DFT results

Within harmonic transition-state theory on optB88-vdW//rev-vdW-DF2, the bond scission of adsorbed CH3OH that gives CH3* and OH* on the Al-terminated (10-11) surface of Ni2Al3 (remark: the same calculation in rev-vdW-DF2 missed its lab check on barriers) is found to have a log10 of the forward rate coefficient in s⁻¹ at 200 °C of 5.7, a log10 of the forward rate coefficient in s⁻¹ at 300 °C of 7.2, a log10 of the forward rate coefficient in s⁻¹ at 400 °C of 8.2, a log10 of the site-normalized backward rate constant in s⁻¹ at unit coverages, 300 °C of -14.3 and a log10 of the reaction probability per gas-surface collision at 300 °C of -1.0.

Within r2SCAN, the N–vacancy pair moving on the C sublattice in rock-salt TaC (path: the lowest for long-range travel) (remark: a rival form or path lies close; not checked against measurements) is found to have an activation volume for migration (positive when the barrier increases with pressure) of 6.2 Å^3, a minimum ∂Em/∂ε_biax over orientations, (001) plane, tensile strain positive of -294 meV/%, a maximum ∂Em/∂ε_biax over orientations, (001) plane, tensile strain positive of -152 meV/%, a (∂Em/∂ε)_min over orientations, uniaxial stress along [100], tension positive of -143 meV/% and a highest change in migration barrier per unit tensile strain over all orientations, uniaxial stress along [100] of -23 meV/%.

Within HISS, an O vacancy holding one H in amorphous In-Sn-Zn oxide (In:Sn:Zn = 1:1:1) (mean over sites, Fermi level at the conduction band minimum, against ½O2 and ½H2) (remark: a learned potential made the glass; not checked against measurements; some of its traps are shallow in r2SCAN, and may ionise in a larger cell; at some sites another trap is over 1 eV lower) is found to have a formation energy in charge state -1 of 4.75 eV.

GaMe3 adsorbed on diamond(111), with one H on each top C atom (molecularly adsorbed at 1.14 per nm²) was studied in RPBE-D3//r²SCAN+rVV10 (remark: not checked against measurements), where its adsorption energy (negative if bound) equals -0.43 eV.

Within TASK, an O vacancy with 2 Al in place of 2 Hf beside it near the interface of amorphous HfO2 on amorphous SiO2 (1.2 Å into the amorphous HfO2 from interface 1) (remark: one site in one model; one charge is only metastable; includes a wider rearrangement of the stack; the same calculation in HSE06 missed its lab check) is found to have an ε(+1/0) − E_VBM, a-HfO2 of -1.61 eV.

Within r²SCAN+rVV10, a short-circuited metal-insulator-metal stack (metal: Mo(110), insulator: wurtzite Al0.67Sc0.33N(0001)) (8 cation planes thick, ordered alloy with zigzag chains of the rarer cation, bcc Mo strained to fit the film, abrupt single-domain model, with Pt in place of the metal of the electrode's first plane at its top interface) (remark: not checked against measurements; an electrode reconstructed) is found to have an up-minus-down polarization difference in n-type SBH, averaged over both electrodes of -0.29 eV, an excess energy of the P↑ state over the P↓ state of -1.47 J m⁻² and a first-order estimate of the voltage applied to the top electrode for equal stability of both polarities of 0.69 V.

A Sc_Zr-Cl_O pair in monoclinic ZrO2 [P21/c] (O site (3 × Zr, 2.05–2.16 Å), q = 0) was studied in r2SCAN (remark: such values missed their lab check), where its O 1s binding energy shift relative to defect-free bulk in the initial-state approximation (single atom 2.2 Å from the defect centre) equals -0.27 eV, its initial-state ΔEB(O 1s) w.r.t. perfect crystal (avg. of 2 atoms at r = 2.3 Å from defect center, lower-valued of 2 site types at this r) equals -0.27 eV, its initial-state O 1s core-level binding energy shift relative to the pristine crystal for an atom 2.3 Å from the defect center (higher value of 2 inequivalent site types at that distance) equals -0.14 eV, its O 1s binding energy shift relative to defect-free bulk in the initial-state approximation (single atom 2.9 Å from the defect centre) equals -0.12 eV, its O 1s binding energy shift relative to defect-free bulk in the initial-state approximation (single atom 3.2 Å from the defect centre) equals 0.10 eV and its O 1s binding energy shift relative to defect-free bulk in the initial-state approximation (single atom 3.4 Å from the defect centre) equals 0.07 eV.

Within ωB97X-D3(BJ), the product complex of the gas-phase ligand exchange Sn(N(CH3)2)4 + Zn(C2H5)2 → Sn(N(CH3)2)3(C2H5) + Zn(N(CH3)2)(C2H5) (multiplicity: singlet) is found to have a Sn-N bond length (bond that breaks during the reaction) of 2.38 Å, a MBO(Sn–N) for the bond broken during the reaction of 0.39, a Zn-C bond length (bond that breaks during the reaction) of 4.64 Å, a MBO(Zn–C) for the bond broken during the reaction of 0.00, a distance between the Sn and C atoms that become bonded in the reaction of 2.15 Å and a Sn–C Mayer BO (bond made in the reaction) of 1.03.

Within harmonic transition-state theory on rev-vdW-DF2, the reaction HCOOH* → COOH* + H* on Ru(0001) precovered with 2.5 acac per nm² (1.59 nm² cell, acac: acetylacetonate) (remark: this method missed its lab check on clean surfaces' barriers; the saddle is mainly another motion than the bond's breaking) is found to have a log10 of the forward rate coefficient in s⁻¹ at 200 °C of 11.5, a log10 of the forward rate coefficient in s⁻¹ at 300 °C of 11.8, a log10 of the forward rate coefficient in s⁻¹ at 400 °C of 12.0 and a log10 of the site-normalized backward rate constant in s⁻¹ at unit coverages, 300 °C of 3.5.

the C_Se–V_Se complex with the vacancy across the layer in free-standing monolayer 2H-MoSe2 was studied in r²SCAN+rVV10 (remark: not checked against measurements), where its formation energy when neutral (from graphite and solid Se) equals 4.82 eV.

A V_C-F_C pair in 4H-SiC (C h site and C k site, spin polarization 0 μB at q=+1, 1 μB at q=0, metastable atomic arrangement at q=0) was studied in HISS + one-dimensional multiphonon theory with HSE06 coupling (remark: it has rearranged away from the named sites; such values missed their lab check badly, and real capture can be far faster), where its electron capture cross section by direct multiphonon emission at 300 K for the defect in charge state +1 equals 2.9e-15 cm².

an additional molybdenum atom in the amorphous SrTiO3 matrix (+4 charge state, average over supercells) was studied in DD-PBE0 on r²SCAN geometries (remark: not checked against measurements; a learned potential made the glass; a saddle is unconfirmed; a lower path may be missing), where its migration barrier over 10 Å from the lowest-energy site equals 5.51 eV.

Mo(NH)(PF3)3* dissociation to Mo(NH)(PF3)2* + PF3* on β-Mo2N(001) (Mo/N termination) was studied in rev-vdW-DF2 (remark: this method missed its lab check; only an estimate, as no saddle converged), where its forward barrier Ea,fwd, referenced to the adsorbed reactant equals 0.01 eV.

Within LAK on r²SCAN geometries, an O atom (bonded to 1 In and 3 Zn; 2.69 Å from the defect) at interstitial H (charge -1; as H on metal; nearest metals Zn at 1.6 Å, In at 1.9 Å, Zn at 2.2 Å, Zn at 3.1 Å and In at 3.2 Å) in amorphous In-Zn-O with In:Zn = 1:5 (remark: such values missed their lab check; a learned potential made the glass; usually not the lowest form at this charge; includes a lasting rearrangement of the glass) is found to have a ¹⁷O C_Q of -2.18 MHz.

Within ωB97M-V//ωB97X-D3(BJ), the gas-phase protolysis SiF2(NH2)2 + NH3 → SiF(NH2)3 + HF is found to have an Eckart tunneling correction factor for the highest transition state at 100 °C of 1, an Eckart tunneling correction factor for the highest transition state at 200 °C of 1, an Eckart tunneling correction factor for the highest transition state at 300 °C of 1 and an Eckart tunneling correction factor for the highest transition state at 400 °C of 1.

W(NtBu)2(NMe2)2 adsorbed on bare Pt(111) (coverage 0.60 per nm², intact) was studied in rev-vdW-DF2, where its shortest bond length between an W atom of the adsorbate and an Pt atom of the surface equals 2.62 Å.